compound	symmetry	functional	mean Bader charge (Ba) [e]	mean Bader charge (Sn) [e]	mean Bader charge (At) [e]
Ba4SnAt4	C2/m, monoclinic	r2SCAN+rVV10	1.32	-2.15	-0.79